First-principles data

compound & symmetry & case & method & remark & average electron effective mass [m0] \\
\hline
rhombohedral copper chromium disulfide (CuCrS$_2$) & R$\bar{3}$m, #166 & - & r²SCAN & - & 0.68 \\
tetragonal Ti$_2$CaPbO$_6$ & I$\bar{4}$2m, #121 & using the PbCaHf$_2$O$_6$ cell parameters & WC & doubtful & 0.82 \\
Li2VBiO6 & R3 & - & r²SCAN+rVV10 & doubtful & 0.75 \\
Mg2ZnO3 & P-3m1 & - & GGA-PBEsol & - & 0.29 \\